Calculated properties

At the r²SCAN+SOC level, a tungsten atom occupying a hafnium lattice site ($\mathrm{W_{Hf}}$) (site 4 of 5) in ordered Hf$_{3.5}$Ti$_{0.5}$CN in Pmm2, No. 25 (1/21 substitution) shows a near-Fermi-level density of states (DOS, window half-width ≈ 0.4 eV) of 0.431 states/eV per atom.

According to AM05, the (110) face of double perovskite barium yttrium niobate (8.9 Å thin film) (remark: doubtful: it includes the strain energy of another functional's geometry) has a surface formation energy of 1.3 J/m².

At the HSE06 hybrid DFT level, the (001) face of ordered In$_{0.8}$Ga$_{0.2}$Te in Immm, No. 71 (10.8 Å thin film) shows a computed energy gap of 0.0 eV.

At the DFT (PBEsol) level, the (101) face of Nb$_4$CrSi$_3$ in I4/mcm, No. 140 (8.8 Å thin film) shows a surface formation energy of 2.6 J/m².

At the DFT (PBEsol) level, a gold atom occupying a platinum lattice site ($\mathrm{Au_{Pt}}$) (site 2 of 3) in SrPt$_3$ in C2/m, No. 12 (1/27 substitution) shows an energy of substitution of 0.0 eV.

According to r²SCAN+D3(BJ), the neutral aluminum self-interstitial ($\mathrm{Al_{i}}$) in GaAlS$_3$ in R32, No. 155 (70-site supercell, all Δμ = 0 relative to the elemental phases) (remark: doubtful: it includes the strain energy of another functional's geometry) has a formation energy E$_f$ of 1.5 eV.

At the r²SCAN+SOC level, the (001) surface of La8Al2Ge in C2/m (6.7 Å film) (remark: doubtful: it includes the strain energy of another functional's geometry) shows a surface formation energy of 0.9 J/m².

When Al2O3 (phase not stated) is measured, the mean surface energy is 0.905 J/m² (face). According to DFT (PBEsol), the (100) face of theta-aluminum(III) oxide (17.2 Å thin film) has a surface formation energy of 0.8 J/m².

According to rev-vdW-DF2, Sc$_4$Rh$_7$Ge$_6$ in Im$\bar{3}$m, No. 229 has a near-Fermi-level density of states (DOS, window half-width ≈ 0.4 eV) of 0.446 states/eV per atom.

At the N12 level, NaTi$_2$TaO$_6$ in R$\bar{3}$, No. 148 shows a volume per atom of 12 A^3/atom.

At the r2SCAN meta-GGA level, Sc$_3$Ir$_2$Cu in Cmmm, No. 65 shows an E$_f$ of -0.9 eV/atom.

According to r2SCAN meta-GGA, a neutral tellurium vacancy ($\mathrm{V_{Te}}$) (site 2 of 6) in Cd$_5$HgTe$_6$ in P1, No. 1 (24-site supercell, all Δμ = 0 relative to the elemental phases) has a formation energy E$_f$ of 1.9 eV.

At the r2SCAN meta-GGA level, a neutral molybdenum vacancy ($\mathrm{V_{Mo}}$) (next to 2 Co, 10 Mo and 2 Ti) in TiMo$_6$Co in C2/m, No. 12 (supercell size: 24 atoms) shows a near-Fermi-level density of states (DOS, window half-width ≈ 0.4 eV) of 0.804 states/eV per atom, a spin polarisation of the electronic states near the Fermi level of 7.04 %, a net μ$_{spin}$ per cell of 6.058 μ_B and a maximum atom-resolved spin moment of 1.845 μ_B.

At the DFT-LDA level, the (110) surface of GaInAs2 in Pmc21 (10.7 Å film) shows a VBM depth below vacuum of 5.1 eV.

At the DFT-LDA level, Sc4RhAu2Ag in R-3m (remark: doubtful: it includes the strain energy of another functional's geometry) shows an E$_f$ of -0.7 eV/atom.

According to DFT (PBEsol), ScAgTe$_2$ in R3m, No. 160 (remark: doubtful: the gap is so narrow that the bands may be crossed or inverted) has a computed energy gap of 0.1 eV.